Simulation summary

Calculations on a Ga atom (bonded to 4 O; 3.82 Å from the defect) at an O vacancy (charge 0; the missing O was bonded to 1 In, 1 Ga and 1 Zn; nearest metals Ga at 1.6 Å, In at 1.6 Å, Zn at 2.0 Å, In at 3.3 Å and Zn at 3.4 Å) in amorphous 2:1:2 indium-gallium-zinc oxide with r2SCAN meta-GGA (remark: such values missed their lab check; a learned potential made the glass) yield a ⁷¹Ga QCC (C_Q) of 27.9 MHz and a η (EFG) of 0.13. With LAK on r2SCAN geometries, we obtain for a Ga atom (bonded to 6 O; 2.85 Å from the defect) at interstitial H (charge +1; as a hydroxyl; nearest metals Zn at 2.5 Å, Ga at 2.6 Å, In at 2.6 Å, Ga at 2.8 Å and Ga at 2.8 Å) in amorphous In-Ga-Zn oxide (In:Ga:Zn = 1:4:1) (remark: such values missed their lab check; a learned potential made the glass; includes a lasting rearrangement of the glass) a ⁷¹Ga QCC (C_Q) of 16.6 MHz.